Simulation summary

| crystal | case | functional | remark | result |
|---|---|---|---|---|
| Pca2₁ ZrO2 with Mg on 6.25% and Nb on 12.5% of the cation sites | σ = 0, Zr26Nb4Mg2O64 SQS (one configuration), monodomain, direction 1 = longest axis, direction 3 = +P defined from the fluorite structure | LDA | not checked against measurements | piezoelectric constant e33 -1.82 C/m²; piezoelectric constant e31 -1.58 C/m²; piezoelectric constant e32 -1.85 C/m²; piezoelectric constant e15 -0.19 C/m²; piezoelectric constant e24 0.84 C/m² |
| Nb on Cu's site in amorphous Cu50Ta50 | mean over sites | PBEsol on r2SCAN geometries | not checked against measurements; a learned potential made the glass; only 1 site gave a value; sites were chosen for an easy hop of the host's atom | binding energy to a neighbouring Cu vacancy (positive if they attract) -0.15 eV; barrier to hop into a neighbouring Cu vacancy 0.61 eV |